pre-reaction complex of the gas-phase protolysis AlCl₃ + CH₃C(O)OH → Al(CH₃C(O)O)Cl₂ + HCl, calculated as a singlet / PBE0-D3(BJ)//ωB97X-D3(BJ) (remark: not checked against measurements) / H − H(separated reactants) at 298 K -152.5 kJ mol⁻¹
ordered Sc₀.₁₂₅Al₀.₈₇₅N in Cm, palladium dopant on an aluminum site, ordered-alloy cell, site 2a, N coordination number 4, mean interatomic distance to these N atoms 1.91 Å / DD-RSH-CAM / nearest-neighbour Pd–N distance, charge state +2 1.92 angstrom / Pd off-site displacement, q = +2 0.30 angstrom / nearest-neighbour Pd–N distance, charge state +1 2.03 angstrom / Pd off-site displacement, q = +1 0.27 angstrom / nearest-neighbour Pd–N distance, charge state 0 2.07 angstrom / Pd off-site displacement, q = 0 0.05 angstrom
aqueous acid attack by H₃O⁺ on cluster-modeled SiO₂ (Si(OH)₂F-OSi(OH)₃) with hydrolytic Si-O bond rupture, 1 M etchant, 6 more waters treated explicitly, associative channel / r²SCAN-D4/SMD//B3LYP-D4 (remark: this method missed its lab check; the change with temperature is unreliable; probably too high, as the hydronium must stay beside the bond) / log10 of the Eyring rate constant per bond (s⁻¹) at 80 °C and 1 M etchant 3.3 / log10 of the Eyring rate constant per bond (s⁻¹) at 160 °C and 1 M etchant 2.9
amorphous multicomponent oxide with In, Ga and Zn cations in a mole ratio of 1:4:1, Ga atom (bonded to 4 O; 3.74 Å from the defect) at an O vacancy (charge +2; the missing O was bonded to 2 Ga and 1 Zn; nearest metals Zn at 2.0 Å, Ga at 2.3 Å, Ga at 2.6 Å, In at 3.0 Å and Ga at 3.7 Å) / r2SCAN (remark: such values missed their lab check; a learned potential made the glass; includes a lasting rearrangement of the glass) / nuclear quadrupole coupling constant C_Q of ⁷¹Ga 27.1 MHz / EFG asymmetry parameter η 0.18
hydroxylated α-Al2O3(1-102), with 4.1 terminal OH and 4.1 bridging OH per nm², recoil ejection of Al(OH) from the surface, one run with Al(OH) recoiling as a unit at an initial 20.88 eV along the outward normal, bound to the surface by 5 Al–O bonds, its Al starting 2.26 Å below the uppermost atom, 1.22 nm² supercell at 0 K / r²SCAN molecular dynamics / Al(OH) displacement along the outward normal at t = 53.32 fs 3.52 angstrom / Al(OH) displacement along the outward normal at t = 65.32 fs 4.00 angstrom / Al(OH) displacement along the outward normal at t = 80.32 fs 4.54 angstrom / Al(OH) displacement along the outward normal at t = 95.32 fs 5.04 angstrom
freestanding HfO₂ membrane with (111) faces and 5 cation layers, derived from the centrosymmetric Pbcn polymorph, Miller indices referred to a 4.9 × 5.7 × 5.2 Å cell, under -1.5% biaxial strain, clean surfaces / r²SCAN+rVV10 (remark: not checked against measurements; it may have no barrier to the lower form; only metastable; the k-mesh can miss a band edge) / electron affinity from the bulk band edge for the surface with the higher vacuum level 2.26 eV / EA (bulk band edge, lower-vacuum-level surface) 2.12 eV
a shorted capacitor of wurtzite Al0.67Sc0.33N (0001) between Mo(110) electrodes, 8 cation planes thick, ordered alloy with zigzag chains of the rarer cation, bcc Mo strained to fit the film, single domain, with 1/3 F added for each outermost cation at its top interface, at the top electrode / LDA on r²SCAN+rVV10 geometries (remark: the same calculation in r2SCAN+rVV10 missed its lab check; an interface reacted; includes any change in the interface's bonding) / electron barrier change ΔΦn upon polarization switching (away from the electrode minus toward it) -0.23 eV
GaN, lithium dopant on a gallium site complexed with a zinc dopant on a gallium site, spin magnetic moments of 1 and 0 μB in charge states -2 and -3, respectively / HSE06 (remark: the pair isn't bound at some charges) / (2−/3−) defect level above the top of the valence band 2.00 eV / (2−/3−) defect level below the bottom of the conduction band 1.21 eV